Calculated properties

Compound & Space group & Case & Functional & Remark & Result \\
\hline
TiMnRh2 & Pmmm & - & r2SCAN & - & density of states within about 0.4 eV of the Fermi level 0.400 states/eV per atom; largest spin moment on one atom 3.802 μB \\
Ge1 Ir2 Si3 Ti4 & Cm, No. 8 & - & r²SCAN+SOC & - & density of states within about 0.4 eV of the Fermi level 0.495 states/eV per atom \\
Co1 Rh5 & P4/mmm, No. 123 & - & r2SCAN & doubtful & density of states within about 0.4 eV of the Fermi level 1.232 states/eV per atom; largest spin moment on one atom 2.109 μB \\
Ge4 Li4 Y3 & Immm, No. 71 & - & r2SCAN & - & density of states within about 0.4 eV of the Fermi level 0.225 states/eV per atom; shear modulus (Hill average) 52.21 GPa; Young's modulus (Hill average) 123.6 GPa; Poisson's ratio (Hill average) 0.183; longitudinal speed of sound in a polycrystal 5.347 km/s; transverse speed of sound in a polycrystal 3.329 km/s \\
spinel MgTi$_2$O$_4$ & - & -3.6% biaxial strain in the (111) plane, other dimensions held & GFN1-xTB (tight binding) & - & density of states within about 0.4 eV of the Fermi level 0.961 states/eV per atom; energy relative to the unstrained cell 23.66 meV/atom; mean in-plane stress, positive in tension -12.98 GPa \\
AuAg2Sn3 & P63/mmc & - & HSE06 & - & density of states within about 0.4 eV of the Fermi level 0.292 states/eV per atom \\
Fe2 O9 Sr3 Ti1 & P4/mmm, No. 123 & - & PBEsol & - & density of states within about 0.4 eV of the Fermi level 0.202 states/eV per atom; spin polarisation near the Fermi level -32.56 %; largest spin moment on one atom 2.669 μB \\
Mn1 Pd4 Sc5 & P4/mmm, No. 123 & spins ferromagnetic & PBEsol & - & density of states within about 0.4 eV of the Fermi level 0.807 states/eV per atom; spin polarisation near the Fermi level -26.14 % \\
Ca1 Zn1 & Pm$\bar{3}$m, No. 221 & - & TPSS & - & density of states within about 0.4 eV of the Fermi level 0.690 states/eV per atom \\
Cd5 Ga1 Mn2 & Pbam, No. 55 & on the lattice of Mn2Zn5Ga & PBEsol & - & density of states within about 0.4 eV of the Fermi level 0.466 states/eV per atom; spin polarisation near the Fermi level -0.52 %; shear modulus (Hill average) 99.04 GPa; Young's modulus (Hill average) 268.0 GPa; largest spin moment on one atom 2.323 μB; Poisson's ratio (Hill average) 0.353 \\
Cr1 N4 Nb1 Zr2 & I$\bar{4}$m2, No. 119 & no spin & PBEsol & - & density of states within about 0.4 eV of the Fermi level 0.719 states/eV per atom; energy relative to the ferromagnetic start 504.0 meV per Cr atom \\
Bi2 Sb1 Zr3 & Cmcm, No. 63 & - & r2SCAN & - & density of states within about 0.4 eV of the Fermi level 0.563 states/eV per atom; shear modulus (Hill average) 56.40 GPa; Young's modulus (Hill average) 140.7 GPa; Poisson's ratio (Hill average) 0.248; longitudinal speed of sound in a polycrystal 4.304 km/s; transverse speed of sound in a polycrystal 2.493 km/s \\
Fe1 Pd14 Pt1 & Amm2, No. 38 & - & HSE06 & - & density of states within about 0.4 eV of the Fermi level 0.613 states/eV per atom; spin polarisation near the Fermi level -67.88 %; largest spin moment on one atom 3.858 μB \\
BaCaPb4 & Pnma & +4.5% biaxial strain in the (010) plane & r2SCAN & - & density of states within about 0.4 eV of the Fermi level 0.500 states/eV per atom; energy relative to the unstrained cell 21.72 meV/atom; mean in-plane stress, positive in tension 1.906 GPa \\
Y2 Zn17 & R$\bar{3}$m, No. 166 & - & LDA & - & density of states within about 0.4 eV of the Fermi level 0.241 states/eV per atom \\
Cu12 Ga3 Ir1 & P4/mmm, No. 123 & on the lattice of IrNi12Ga3 & PBEsol & - & density of states within about 0.4 eV of the Fermi level 0.311 states/eV per atom \\
SnGe3Si10 & R3m & - & OFR2 & - & density of states within about 0.4 eV of the Fermi level 0.086 states/eV per atom \\
Pd2BiTe3 & P-3m1 & - & HSE06 & - & density of states within about 0.4 eV of the Fermi level 0.415 states/eV per atom \\
Cr2 Hf1 S8 Zr2 & C2/m, No. 12 & - & PBEsol & - & density of states within about 0.4 eV of the Fermi level 0.372 states/eV per atom; spin polarisation near the Fermi level 9.39 %; largest spin moment on one atom 2.523 μB \\
FeIr3 & Pm-3m & - & PBEsol & - & density of states within about 0.4 eV of the Fermi level 1.103 states/eV per atom; largest spin moment on one atom 2.239 μB; orbital moment of the most magnetic element 0.106 μB \\
Mo1 N7 Ti5 Zr1 & R3m, No. 160 & - & PBEsol & - & density of states within about 0.4 eV of the Fermi level 0.431 states/eV per atom \\
ScV2B6 & P63/mmc & - & HSEsol & - & density of states within about 0.4 eV of the Fermi level 0.214 states/eV per atom \\
Ba4 Co4 Ge3 Si1 & I4mm, No. 107 & - & N12 & - & density of states within about 0.4 eV of the Fermi level 0.792 states/eV per atom \\
Ba1 O8 Sb5 & P4/m, No. 83 & - & HSE06 & - & density of states within about 0.4 eV of the Fermi level 0.143 states/eV per atom \\